{"compound": "WMoSe4", "space_group": "P-6m2", "system": "-0.8% biaxial strain in the (0001) plane", "method": "DFT (LDA)", "electron effective mass [m_e]": 0.44}
{"compound": "InLiPI", "space_group": "R3m", "method": "DFT (LDA)", "electron effective mass [m_e]": 0.40}
{"compound": "GaSc3O6", "space_group": "R3", "method": "DFT (LDA)", "electron effective mass [m_e]": 1.75}
{"compound": "SnSiGeO6", "space_group": "P1", "method": "r2SCAN+rVV10", "electron effective mass [m_e]": 0.47}
{"compound": "SnGe2O6", "space_group": "C2", "method": "DFT (PBEsol)", "electron effective mass [m_e]": 0.38}
{"compound": "B2TaNbO8", "space_group": "I-4m2", "system": "+2% uniaxial strain along [110], other dimensions held", "method": "DFT (PBEsol)", "remark": "doubtful: the result may have an error that comes from the set-up or the analysis", "electron effective mass [m_e]": 3.38}
{"compound": "AlGa4InN6", "space_group": "Cm", "method": "DFT (PBEsol)", "electron effective mass [m_e]": 0.17}
{"compound": "Ge4SSe3", "space_group": "Pm", "method": "GLLB-SC", "electron effective mass [m_e]": 0.27}
{"compound": "SnHfSi2O8", "space_group": "Pm", "system": "+3% biaxial strain in the (001) plane", "method": "DFT (r2SCAN)", "electron effective mass [m_e]": 0.43}
{"compound": "Pb3Ti2SnO9", "space_group": "Pm", "system": "+1.6% uniaxial strain along [010]", "method": "DFT (PBE)", "remark": "doubtful", "electron effective mass [m_e]": 1.44}
{"compound": "Hf2ZnMgO6", "space_group": "R3", "method": "DFT (PBEsol)", "electron effective mass [m_e]": 0.41}
{"compound": "LiAuClI", "space_group": "Pmm2", "method": "r2SCAN+D4", "electron effective mass [m_e]": 0.30}
{"compound": "Al3GaMg2O8", "space_group": "Cm", "system": "-2.4% uniaxial strain along [010]", "method": "DFT (PBEsol)", "electron effective mass [m_e]": 0.33}
{"compound": "TiZrHf2O8", "space_group": "Cmmm", "method": "DFT (r2SCAN)", "remark": "doubtful", "electron effective mass [m_e]": 1.36}
{"compound": "Zn4Cd3MgO8", "space_group": "P3m1", "system": "-1% biaxial strain in the (0001) plane", "method": "DFT (PBEsol)", "electron effective mass [m_e]": 0.08}
{"compound": "Zr3PbBa2O9", "space_group": "P4/mmm", "system": "at 5 GPa", "method": "DFT (PBEsol)", "electron effective mass [m_e]": 0.56}